DFT results

isolated neutral Ne–Ga atom pair, lowest state identified, negative values mean the gallium end is negative
functional: scalar-relativistic r2SCAN
dipole moment with the atoms 1 Å apart: -3.98 D
dipole moment with the atoms 1.1 Å apart: -3.86 D
dipole moment with the atoms 1.2 Å apart: -3.72 D
dipole moment with the atoms 1.3 Å apart: -3.54 D
dipole moment with the atoms 1.4 Å apart: -3.31 D
dipole moment with the atoms 1.5 Å apart: -3.04 D